Simulation summary

a-InGaZnO4 cooled at a rate of 270 × 10¹² K/s, In atom (with a share of the trapped electrons; neighbours O at 2.04, 2.14, 2.32 and 2.46 Å; nearest metal In at 2.84 Å; 3.39 Å from the defect) at interstitial H (charge -1; as a hydroxyl; nearest metals Ga at 2.3 Å, Ga at 2.3 Å, Zn at 2.4 Å, Zn at 2.5 Å and In at 3.2 Å) / HSE06 on r2SCAN geometries (remark: such values missed their lab check, which had only other elements; a learned potential made the glass; metals trap two of the electrons, and in HSE06 such forms are almost never as stable as charge +1; includes a lasting rearrangement of the glass) / quadrupole coupling C_Q of ¹¹⁵In -352 MHz / field-gradient asymmetry η 0.80
amorphous In-Ga-Zn-O (In:Ga:Zn = 4:2:3), In atom (bonded to 4 O at 2.01 to 2.07 Å), defect-free, quenched sample 3 / r2SCAN with semicore states (remark: such values missed their lab check, which had only other elements; a learned potential made the glass) / quadrupole coupling C_Q of ¹¹⁵In 205 MHz
amorphous In-Ga-Zn oxide (In:Ga:Zn = 2:2:1), In atom (neighbours O at 2.12, 2.16, 2.16 and 2.18 Å; H at 1.75 Å; nearest metal Ga at 3.24 Å; 1.75 Å from the defect) at interstitial H (charge -1; as H on metal; nearest metals In at 1.7 Å, Ga at 2.5 Å, Ga at 2.6 Å, Zn at 3.2 Å and Ga at 3.3 Å) / r2SCAN (remark: such values missed their lab check, which had only other elements; a learned potential made the glass; usually not the lowest form at this charge; includes a lasting rearrangement of the glass) / quadrupole coupling C_Q of ¹¹⁵In -379 MHz / field-gradient asymmetry η 0.38
amorphous In-Ga oxide (In:Ga = 2:1), In atom (bonded to 6 O; 3.98 Å from the defect) at an O vacancy holding one H (charge +1; as H on metal; the missing O was bonded to 3 In and 1 Ga; nearest metals In at 2.1 Å, Ga at 2.1 Å, In at 2.4 Å, In at 2.6 Å and In at 3.3 Å) / r2SCAN (remark: such values missed their lab check, which had only other elements; a learned potential made the glass) / quadrupole coupling C_Q of ¹¹⁵In -79 MHz / field-gradient asymmetry η 0.89